First-principles data

Compound; Space group; Functional; c-axis resistivity–mean free path product [10⁻¹⁶ Ω m²]
hcp Tc; P63/mmc; DFT (PBEsol); 3.916